Computed values

compound & space group & theory & remark & result \\
\hline
CuFeVO$_{5}$ & C2/c, #15 & a study of an altermagnet's splitting in HSE06 (with r2SCAN+U's k-mesh correction) & from a coarse k-mesh & average altermagnetic spin splitting (HSE06) 0.073 eV \\
(ClO2F)2(Cl2)(ClF3)2 & P-1 & r2SCAN+rVV10 & - & computed band gap 2.9 eV \\